1. Au4Zr (I4/m, tetragonal): EAM (force field) (remark: without LO-TO splitting) highest zone-center phonon frequency 147 cm-1
2. Sn3Au2Ag7 (P3m1, trigonal): PET-OMat-S (machine-learned potential) (remark: without LO-TO splitting) highest zone-center phonon frequency 146 cm-1
3. Sc2Y2GaN5 (R-3m): PBEsol (remark: without LO-TO splitting) highest zone-center phonon frequency 614 cm-1
4. Sc3ZrPt2 (P4/mmm): MACE-MPA-0 (machine-learned potential) (remark: without LO-TO splitting) highest zone-center phonon frequency 232 cm-1
5. ordered Ba0.5Ca0.5TiO3 (Pmm2, orthorhombic): HSE06 (remark: without LO-TO splitting) highest zone-center phonon frequency 822 cm-1
6. Al2CuRh (P4/mmm, tetragonal): PET-OMat-S (machine-learned potential) (remark: without LO-TO splitting) highest zone-center phonon frequency 344 cm-1
7. Ni9Cd3CN2 (P-3m1): SevenNet-0 (machine-learned potential) (remark: without LO-TO splitting) highest zone-center phonon frequency 650 cm-1
8. AuPdPt2Mg4 (R-3m, rhombohedral): PBEsol (remark: without LO-TO splitting) highest zone-center phonon frequency 301 cm-1
9. TaNa3Se4 (I-42m, tetragonal): MACE-MPA-0 (machine-learned potential) (remark: without LO-TO splitting) highest zone-center phonon frequency 261 cm-1
10. AuFeAs4 (P2/m, monoclinic): SevenNet-l3i5 (machine-learned potential) (remark: doubtful: it relaxed to a cell whose proportions differ from the given one's by over 8%; without LO-TO splitting) highest zone-center phonon frequency 323 cm-1
11. Sn2AuNi3Sb (Cm, monoclinic): MACE-MPA-0 (machine-learned potential) (remark: without LO-TO splitting) highest zone-center phonon frequency 205 cm-1
12. Nb4P5 (I4/m, tetragonal): MACE-MPA-0 (machine-learned potential) (remark: without LO-TO splitting) highest zone-center phonon frequency 294 cm-1
13. USi2 (I4_1/amd, tetragonal): r2SCAN (remark: without LO-TO splitting) highest zone-center phonon frequency 501 cm-1
14. RuCo2Pt5Ni2 (P2/m): r2SCAN (remark: doubtful; without LO-TO splitting) highest zone-center phonon frequency 239 cm-1
15. ordered Na0.5Rb0.5LaO2 (P-6m2, hexagonal): PBEsol (remark: without LO-TO splitting) highest zone-center phonon frequency 436 cm-1
16. CrIn2O6 (I-42m, tetragonal): MACE-MPA-0 (machine-learned potential) (remark: without LO-TO splitting) highest zone-center phonon frequency 926 cm-1